Computed values

## GaAs, O<sub>As</sub>–Se<sub>As</sub>, q = +1, S = 1/2, approximate Cs symmetry
r2SCAN on HSE06 geometries results
remark: this charge is never the stable one
net spin on all the As atoms: 0.30 electrons
net spin on all the Ga atoms: 0.56 electrons
net spin on all the O atoms: 0.09 electrons
net spin on all the Se atoms: 0.05 electrons